Formula & Space group & Case & Method & Remark & Result \\
\hline
hexagonal RbNiBr$_{3}$ (10-10) surface & No. 194 & thickness t = 18.8 Å & DFT-r2SCAN & not the ground state & E$_{vac}$ − E$_{CBM}$ 3.7 eV \\
monoclinic La$_{2}$BiO$_{5}$ & No. 5 & point defect N$_{\mathrm{O}}$ (site 2 of 5), 1 in every 20 substituted & DFT-r2SCAN & - & total spin moment per cell 1 μ_B; largest on-site spin moment 0.768 μ_B \\
Sr2AlO4 & I4/mmm & - & HSEsol+SOC & - & average DOS within approximately ±0.2 eV of the Fermi level 0.810 states/eV per atom \\
Sr2PtNSb & P4/mmm & - & r2SCAN+SOC & - & average DOS within approximately ±0.4 eV of the Fermi level 0.278 states/eV per atom \\
SiSn & I213 & (001) surface, 14.3 Å film, hydrogen-capped & DFT-PBEsol & - & work function φ 4.3 eV \\
tetragonal UBiTe (100) surface & No. 129 & thickness t = 4.3 Å & DFT-r2SCAN & - & net magnetic moment μ 1.0 μ_B/atom \\
tetragonal ScAg$_{2}$Zn (110) surface & No. 99 & thickness t = 11.7 Å & DFT-HSE06 & doubtful: it includes the strain energy of another functional's geometry & surface energy σ 1.0 J m⁻² \\
orthorhombic Ir$_{2}$Si (001) surface & No. 62 & thickness t = 7.6 Å & r2SCAN+SOC & - & average DOS within approximately ±0.2 eV of the Fermi level 0.601 states/eV per atom \\